BiKO3 (R-3c)
functional: r²SCAN
calculated band-gap energy: 1.79 eV
measured: BiKO3 (phase not stated): band gap = 2.04 eV

Al3Nd8N6 (P-3m1)
functional: r²SCAN
V/N: 19.1 Å3/atom

Ca2SrO3 (P-3m1)
functional: r²SCAN
remark: without LO-TO splitting
highest optical phonon frequency at Γ: 503 1/cm

Ni4La3O12(02-21) surface (R-3c)
functional: r²SCAN
γ_surf: 1.05 J/m^2

Ga2Li3N3 (R-3m)
functional: HSE06
formation energy from the elements: -0.48 eV/atom

IrLi (P-6m2)
functional: r²SCAN
formation energy from the elements: -0.26 eV/atom

ZnCu3LiSi2S7 (P1)
functional: HSE06
formation energy from the elements: -0.77 eV/atom

full-Heusler VFe2Si
functional: r²SCAN
mass density: 7.10 g cm⁻³
energy relative to competing phases: -20 meV/atom
cohesive energy (E_coh): 5.03 eV/atom
DOS at the Fermi level: 0.36 per eV per atom

TlHf21C14Sb13N (R3)
functional: r²SCAN
total magnetic moment per atom: 0.00 Bohr magnetons per atom

Bi29In31O(001) surface (Cm)
functional: r²SCAN
remark: on the InBi14 side of (001), next to In and O
energy barrier for dissociating gaseous H2 on the surface (r²SCAN): 0.84 eV
transition-state energy E_TS for dissociative adsorption of H2 (r²SCAN): 0.84 eV
r2SCAN dissociative adsorption energy of H2 (adjacent fragments): -0.29 eV

CaGeN2 (I-42d)
functional: r2SCAN+U ΔSCF, scaled to measurement
estimated position of the lowest-energy 4f–5d absorption of trivalent cerium: 2.86 eV

TaLiRb2O4(110) surface (C2221)
functional: r²SCAN
ionization energy: 4.98 eV

Pd2Sc (I4/mmm)
functional: r²SCAN
total magnetic moment per atom: 0.00 Bohr magnetons per atom

I-WCu2S4
functional: an optimally tuned hybrid (PBE-based)
tuned amount of Fock exchange in the short range: 21.4 %
spread of the Wannier function used for tuning: 2.36 Å²

Cs2ZrO3 (Cmcm), (100) surface
functional: r2SCAN+rVV10
ionization energy: 3.68 eV

SnLa2F8 (R-3m)
functional: r²SCAN
incompressibility: 107 GPa